With r2SCAN+rVV10 with PBEsol's Born charges and ε∞, we obtain for rutile-type TiO₂ with 1 W on the Ti sublattice and 2 N on the O sublattice per 8-formula-unit cell (lowest arrangement found, stress-free, space group Cm, the ideal rutile cell's axes a ≤ b, single domain at 0 K and fixed strain) (remark: this method missed its lab check; the cell is polar, so this may be a frozen ferroelectric's response; undoped rutile TiO2 comes out much too soft) a permittivity between fields of ±1 MV/cm (along c) of 186, a polarization induced by 1 MV/cm (along c, in the stiffer sense) of 15.58 μC/cm², an energy density stored at 1 MV/cm (along c, in the stiffer sense) of 7.67 J/cm³, a polarization induced by 1 MV/cm (along c, in the softer sense) of 17.15 μC/cm² and an energy density stored at 1 MV/cm (along c, in the softer sense) of 8.40 J/cm³.